Computed values

With MACE-MPA-0 (machine-learned potential), we obtain for chalcopyrite CdSnP2 a formation energy of -0.11 eV per atom. Measurements on it find a formation enthalpy of -89.8 kJ/mol.
With TPSS, we obtain for Mn2Co3Ni3 [P-4m2, #115] (remark: doubtful: it includes the strain energy of another functional's geometry) a formation energy of -0.01 eV per atom.
With GGA-PBE, we obtain for RuNiSi2 [Pmn21] a formation energy of -0.57 eV per atom.
Calculations on HfMoN2 [P-3m1] with GGA-PBE yield a formation energy of -0.88 eV per atom.
With GGA-PBEsol, we obtain for Nb3CN2 [Pmmn] (remark: doubtful: it includes the strain energy of another functional's geometry) a formation energy of -1.16 eV per atom.
Calculations on Mo4Se4TeS3 [Cm] with PBE+D3(BJ) yield a formation energy of -0.74 eV per atom.
With PBE+rVV10L, we obtain for BiNbO4 [Cmmm, #65] (remark: doubtful: it includes the strain energy of another functional's geometry) a formation energy of -1.97 eV per atom.
With PBE+D3(BJ), we obtain for ordered InSe0.5S0.5 [P63mc, #186] a formation energy of -0.52 eV per atom.
Calculations on Sr2ZrSnS6 [P-3m1, #164] with GGA-PBEsol yield a formation energy of -1.34 eV per atom.
With PET-OMat-S (machine-learned potential), we obtain for Ge3C [P3m1, #156] a formation energy of 0.56 eV per atom.
Calculations on WTaO4 [P-6m2] with vdW-DF-C09 yield a formation energy of -2.35 eV per atom.
With GGA-PBE, we obtain for ordered NaGe0.5Sn0.5O2 [P-6m2, #187] a formation energy of -1.26 eV per atom.
With vdW-DF-C09, we obtain for A-site-ordered perovskite CaCu3Ru4O12 (remark: doubtful) a formation energy of -1.35 eV per atom.
With GGA-PBE, we obtain for Ti4Rh5Ni [P4/mmm, #123] (remark: doubtful: it includes the strain energy of another functional's geometry) a formation energy of -0.63 eV per atom.
With DFT-LDA, we obtain for langasite-type Ba3Ga3Si2TaO14 a formation energy of -3.01 eV per atom.
Calculations on ordered Zn0.4Cd0.4Hg0.2Se [P3m1, #156] with PBE+D3(BJ) (remark: doubtful: it includes the strain energy of another functional's geometry) yield a formation energy of -0.48 eV per atom.
Calculations on Pb3Ge3STe5 [Pmmm, #47] with GGA-PBE yield a formation energy of -0.15 eV per atom.
With GGA-PBEsol, we obtain for Rb4ZnPAs [R3m, #160] a formation energy of -0.38 eV per atom.
With r2SCAN meta-GGA, we obtain for YSc4InN6 [C2, #5] a formation energy of -1.74 eV per atom.
With PBE+D3(BJ), we obtain for NiTa2P3F3 [Cm, #8] a formation energy of -1.11 eV per atom.
With RPBE, we obtain for Ti2PdNiSi2 [P21/m, #11] (remark: doubtful: it includes the strain energy of another functional's geometry) a formation energy of -0.81 eV per atom.
Calculations on Ni2GeSi [Pmc21] with r2SCAN meta-GGA (remark: doubtful: it includes the strain energy of another functional's geometry) yield a formation energy of -0.36 eV per atom.
Calculations on GeInGaSe4 [I-4m2] with PET-OMat-S (machine-learned potential) yield a formation energy of -0.28 eV per atom.
With PET-OMat-S (machine-learned potential), we obtain for AgGa4 [Ccce, #68] a formation energy of 0.03 eV per atom.